Calculated properties

Ca16Hf15TeO48 (P1) | derived from HSE06, and from the study of self-trapping (r²SCAN, with the carrier's self-interaction removed), with any spin-orbit correction | calculated bandgap with any SOC correction, minus the depth of the hole polaron level 3.13 eV
TiNbCN (#123) | r2SCAN meta-GGA | B0 302 GPa
Al3AsS3 (#31) | HSE06 hybrid DFT | calculated VBM–CBM gap 2.43 eV
PbHg2Sc3Hf3N5 (#156) | DFT (PBEsol) | formation energy per atom -1.48 eV atom⁻¹
K2InGaSeS3 (#15) | r2SCAN meta-GGA | mean atomic volume 27.6 Å³/atom
Rb2Zn3Se4 (Ibam), (011) surface | r2SCAN meta-GGA | surface energy γ 0.35 J m-2
VReSi4 (Cmmm), (100) surface | r2SCAN meta-GGA | work function φ 4.27 eV
SrZn3Al2 (Cmmm) | DFT-LDA | density 5.22 g cm⁻³ | ΔE vs. competing phases 41 meV per atom | density of states at the Fermi energy 0.26 per eV per atom
2H-MoSe2 (P63/mmc) | QSGW with the vertex | vertex-corrected QSGW band gap 1.34 eV | smallest direct gap in vertex-corrected quasiparticle self-consistent GW 1.70 eV [experiment: band gap 1.1 eV (2H, bulk, indirect), smallest direct gap 1.57 eV (300 K, A exciton transition energy, exciton binding not added)]
orthorhombic W2C | r2SCAN meta-GGA | B0 353 GPa
Cs2CuSbO4(10-1) (#11) | r2SCAN meta-GGA | surface energy γ 0.19 J m-2
NbV3Re4 (I4/mmm) | r2SCAN meta-GGA | formation energy per atom -0.37 eV atom⁻¹